Computed values

Calculations on a (11-20) slab of ordered PbS0.5Se0.5 (space group #156) (4.2 Å thick layer) with HSE06 yield an ionization energy of 5.13 eV.

Calculations on a (11-20) slab of ordered MgS0.5Se0.5 (space group #156) (4.1 Å thick layer) with PBE yield an ionization energy of 6.14 eV.

Calculations on a (110) slab of CsCl-type caesium bromide (space group #221) (9.0 Å thick layer) with r2SCAN+D3(BJ) yield an ionization energy of 5.43 eV. In experiments on CsBr (Pm-3m), the ionisation energy is 7.29 eV (photoelectric threshold).

With PBEsol, we obtain for the (100) surface of YAgTe2 (space group P-421m) (3.5 Å film) an ionization energy of 5.02 eV.

With LDA, we obtain for a (11-20) slab of aluminium nitride (AlN) (9.3 Å thick layer) an ionization energy of 6.04 eV. Measurements on AlN (P63mc) find an ionisation energy of 9.5 eV (air-exposed epitaxial film, unchanged after sputter and anneal, synchrotron ARUPS).

Calculations on the (100) surface of Bi2O2Se (space group I4/mmm) (3.9 Å film) with PBE yield an ionization energy of 5.16 eV. Experimentally, Bi2O2Se (I4/mmm) has an ionisation energy of 5.1 eV (n-type, valence band level).

Calculations on a free-standing 2D crystal of SSeW (space group #160) (2-layer) with PBE (remark: doubtful) yield an ionization energy of 5.69 eV.

Calculations on a (010) slab of AlAs2Ga2P (space group #44) (17.8 Å thick layer) with r²SCAN yield an ionization energy of 5.45 eV.

With PBEsol, we obtain for a (11-20) slab of BeS2Zn (space group #160) (7.2 Å thick layer) an ionization energy of 6.31 eV.

With PBEsol, we obtain for a free-standing 2D crystal of SSe5W3 (remark: doubtful) an ionization energy of 5.13 eV.

Calculations on a (010) slab of calcium dicarbide-II (4.1 Å thick layer) with PBEsol yield an ionization energy of 5.87 eV.

Calculations on a free-standing 2D crystal of Hf3S3Se2Te with HSEsol yield an ionization energy of 6.07 eV.

With WC, we obtain for the (010) surface of Cd3ZnSSe3 (space group Cm) (6.2 Å film) an ionization energy of 5.95 eV.

Calculations on a (100) slab of As2BaCa2 (space group #36) (6.9 Å thick layer) with PBEsol yield an ionization energy of 3.49 eV.

Calculations on a (010) slab of MgS3SeZn3 (space group #8) (9.7 Å thick layer) with PBE+D3 yield an ionization energy of 6.13 eV.

Calculations on a (11-20) slab of ordered AlAs0.5Sb0.5 (space group #156) (6.3 Å thick layer) with PBEsol yield an ionization energy of 5.11 eV.

Calculations on a (11-20) slab of AlGa2In2Sb5 (space group #160) (6.8 Å thick layer) with BLYP yield an ionization energy of 4.28 eV.

Calculations on a free-standing 2D crystal of GaInSSe (space group #160) (2-layer) with r2SCAN+D3(BJ) (remark: doubtful) yield an ionization energy of 5.81 eV.

Calculations on a (110)-oriented film of gallium bismide (GaBi) (approximately 9 Å thick, with Sb on the outermost Bi sites) with PBE yield an ionization energy of 4.23 eV.

Calculations on a (11-20) slab of ordered In0.8Ga0.2P (space group #160) (4.1 Å thick layer) with r²SCAN yield an ionization energy of 5.68 eV.

Calculations on a free-standing 2D crystal of Bi2Sb4Se6Te3 (space group #12) (number of layers: 1) with r2SCAN+D4 yield an ionization energy of 5.61 eV.

With PBEsol, we obtain for a (010) slab of In2N5Sc2Y (space group #71) (9.3 Å thick layer) an ionization energy of 3.99 eV.

With PBEsol, we obtain for a (11-20) slab of CaF6Sr2 (space group #164) (7.9 Å thick layer) an ionization energy of 6.57 eV.

With BLYP, we obtain for a (001)-oriented film of lithium nitride hydride (Li4NH) (approximately 10 Å thick, with Ag on the outermost Li sites) an ionization energy of 4.43 eV.